{"formula": "ZrCuAl2", "sg": "#166", "xc": "r2SCAN", "electrons per atom (filled shells, Zr 4d)": 3.2, "band centre from the Fermi level (filled shells, Zr 4d) [eV]": -1.72, "electrons per atom (filled shells, Cu 3d)": 9.7, "band centre from the Fermi level (filled shells, Cu 3d) [eV]": -3.84, "electrons per atom (filled shells, Al 3p)": 2.5, "band centre from the Fermi level (filled shells, Al 3p) [eV]": -3.50}
{"formula": "CaCu4Si3", "sg": "#123", "xc": "r2SCAN", "electrons per atom (filled shells, Cu 3d)": 9.7, "band centre from the Fermi level (filled shells, Cu 3d) [eV]": -3.57, "electrons per atom (filled shells, Si 3p)": 3.5, "band centre from the Fermi level (filled shells, Si 3p) [eV]": -3.35}
{"formula": "Cs2Rb3CuSb2", "sg": "#166", "xc": "r2SCAN+rVV10", "electrons per atom (filled shells, Cs 5p)": 6.0, "band centre from the valence band top (filled shells, Cs 5p) [eV]": -9.90, "electrons per atom (filled shells, Rb 4p)": 6.0, "band centre from the valence band top (filled shells, Rb 4p) [eV]": -12.36, "electrons per atom (filled shells, Cu 3d)": 9.8, "band centre from the valence band top (filled shells, Cu 3d) [eV]": -1.83}
{"formula": "KPuSn2F8", "sg": "P-1", "xc": "r2SCAN+U", "electrons per atom (filled shells, Sn 5s)": 1.7, "band centre from the valence band top (filled shells, Sn 5s) [eV]": -4.57, "electrons per atom (filled shells, Sn 5p)": 0.8, "band centre from the valence band top (filled shells, Sn 5p) [eV]": -4.96, "electrons per atom (filled shells, F 2p)": 5.6, "band centre from the valence band top (filled shells, F 2p) [eV]": -5.21}
{"formula": "Ba2PdIrO6", "sg": "C2/m", "xc": "r2SCAN", "electrons per atom (filled shells, O 2p)": 4.9, "band centre from the valence band top (filled shells, O 2p) [eV]": -3.71}
{"formula": "C8H15N3S", "sg": "P-1", "xc": "r2SCAN+rVV10", "electrons per atom (filled shells, C 2p)": 2.8, "band centre from the valence band top (filled shells, C 2p) [eV]": -4.86, "electrons per atom (filled shells, H 1s)": 0.7, "band centre from the valence band top (filled shells, H 1s) [eV]": -5.36, "electrons per atom (filled shells, N 2p)": 3.6, "band centre from the valence band top (filled shells, N 2p) [eV]": -5.53}
{"formula": "LaBiSe3", "sg": "#62", "xc": "r2SCAN+rVV10", "electrons per atom (filled shells, Se 4p)": 4.6, "band centre from the valence band top (filled shells, Se 4p) [eV]": -2.19}
{"formula": "CsAuTe3", "sg": "#15", "xc": "r2SCAN+rVV10", "electrons per atom (filled shells, Cs 5p)": 6.0, "band centre from the valence band top (filled shells, Cs 5p) [eV]": -8.53, "electrons per atom (filled shells, Au 5d)": 9.7, "band centre from the valence band top (filled shells, Au 5d) [eV]": -3.77, "electrons per atom (filled shells, Te 5s)": 1.9, "band centre from the valence band top (filled shells, Te 5s) [eV]": -10.97}
{"formula": "Zr4BiSbAs2", "sg": "#187", "xc": "r2SCAN", "electrons per atom (filled shells, Zr 4d)": 3.1, "band centre from the Fermi level (filled shells, Zr 4d) [eV]": -2.62, "electrons per atom (filled shells, Bi 6s)": 1.6, "band centre from the Fermi level (filled shells, Bi 6s) [eV]": -11.25, "electrons per atom (filled shells, Bi 6p)": 3.6, "band centre from the Fermi level (filled shells, Bi 6p) [eV]": -2.84}
{"formula": "Ca5In2Ge", "sg": "#140", "xc": "r2SCAN", "electrons per atom (filled shells, In 5s)": 1.5, "band centre from the Fermi level (filled shells, In 5s) [eV]": -5.34, "electrons per atom (filled shells, In 5p)": 3.2, "band centre from the Fermi level (filled shells, In 5p) [eV]": -1.31, "electrons per atom (filled shells, Ge 4s)": 1.8, "band centre from the Fermi level (filled shells, Ge 4s) [eV]": -7.68}
{"formula": "LaMgZn2", "sg": "#194", "xc": "r2SCAN", "electrons per atom (filled shells, La 5d)": 3.3, "band centre from the Fermi level (filled shells, La 5d) [eV]": -1.90, "electrons per atom (filled shells, La 4f)": 0.2, "band centre from the Fermi level (filled shells, La 4f) [eV]": -1.18, "electrons per atom (filled shells, Zn 3d)": 9.9, "band centre from the Fermi level (filled shells, Zn 3d) [eV]": -7.42}
{"formula": "PBr3", "sg": "#62", "xc": "r2SCAN+rVV10", "electrons per atom (filled shells, P 3p)": 2.7, "electrons per atom (filled shells, Br 4p)": 5.2, "band centre from the valence band top (filled shells, Br 4p) [eV]": -2.06}
{"formula": "Mn3TiO6", "sg": "#1", "xc": "r2SCAN+U", "electrons per atom (filled shells, Mn 3d)": 5.0, "band centre from the valence band top (filled shells, Mn 3d) [eV]": -3.79, "electrons per atom (filled shells, Ti 3d)": 1.9, "band centre from the valence band top (filled shells, Ti 3d) [eV]": -4.79, "electrons per atom (filled shells, O 2p)": 5.1, "band centre from the valence band top (filled shells, O 2p) [eV]": -4.14}
{"formula": "La5Au4Ga", "sg": "#123", "xc": "r2SCAN", "electrons per atom (filled shells, La 5d)": 2.2, "band centre from the Fermi level (filled shells, La 5d) [eV]": -2.34, "electrons per atom (filled shells, La 4f)": 0.2, "band centre from the Fermi level (filled shells, La 4f) [eV]": -1.87, "electrons per atom (filled shells, Au 5d)": 9.6, "band centre from the Fermi level (filled shells, Au 5d) [eV]": -4.85}
{"formula": "CdMoTeO6", "sg": "#113", "xc": "r2SCAN+rVV10", "electrons per atom (filled shells, Te 5p)": 1.8, "band centre from the valence band top (filled shells, Te 5p) [eV]": -4.01, "electrons per atom (filled shells, O 2p)": 4.9, "band centre from the valence band top (filled shells, O 2p) [eV]": -2.35}
{"formula": "La2FeRuAs2O2", "sg": "#115", "xc": "r2SCAN", "electrons per atom (filled shells, O 2p)": 4.7, "band centre from the Fermi level (filled shells, O 2p) [eV]": -4.27}